Computed values

- Ru5GeSi4 (space group P4/mmm): TM (remark: doubtful: the k-mesh, or the interpolation on it, may be too coarse) N(E) within ~0.2 eV of EF 0.100 states/eV per atom
- Ag2 Cu3 Ni1 (space group #164), +1% uniaxial strain along [0001]: DFT (r2SCAN) N(E) within ~0.2 eV of EF 0.445 states/eV per atom, strain energy Es 0.799 meV per atom, uniaxial stress σ (positive in tension) 1.627 GPa
- BaCaSr4In2O2 (space group I4/mmm): vdW-DF3-opt1 N(E) within ~0.2 eV of EF 0.801 states/eV per atom
- Cu1 Ge3 Sr1 (space group #107): DFT (LDA) N(E) within ~0.2 eV of EF 0.224 states/eV per atom
- Ca1 Sc1 Se2 (space group #123), on the lattice of CaYSe2: DFT (PBEsol) N(E) within ~0.2 eV of EF 0.457 states/eV per atom, mean Fermi velocity ⟨vF⟩ 5.175 10⁵ m/s
- TaCuCo4 (space group F-43m): DFT (r2SCAN) N(E) within ~0.2 eV of EF 1.021 states/eV per atom, spin polarization ratio near the Fermi energy -58.22 %, largest single-site spin moment (m_max) 1.663 Bohr magnetons
- NbWTiC3 (space group P3m1), on the lattice of NbWSiC3: DFT (PBEsol) N(E) within ~0.2 eV of EF 0.443 states/eV per atom
- Cu1 In1 Sc1 (space group #216): LDA+SOC N(E) within ~0.2 eV of EF 1.184 states/eV per atom, mean Fermi velocity ⟨vF⟩ 2.633 10⁵ m/s
- C1 Hf3 Mo1 N3 (space group #221): hybrid DFT (HSE06) N(E) within ~0.2 eV of EF 0.169 states/eV per atom, spin polarization ratio near the Fermi energy -39.35 %, largest single-site spin moment (m_max) 1.429 Bohr magnetons
- rutile vanadium dioxide, on the lattice of CrO2: vdW-DF-C09 N(E) within ~0.2 eV of EF 0.538 states/eV per atom, spin polarization ratio near the Fermi energy 96.99 %, largest single-site spin moment (m_max) 1.008 Bohr magnetons
- Zn4N2BrI (space group R-3m): DFT (LDA) N(E) within ~0.2 eV of EF 0.112 states/eV per atom
- Mo1 Pd2 Si3 Zr3 (space group #38): HSEsol N(E) within ~0.2 eV of EF 0.312 states/eV per atom